Zr3Co2In3 [P-62m] was studied in r²SCAN, where its electronic DOS in a window of about ±0.2 eV centered on the Fermi energy equals 0.506 states/eV per atom.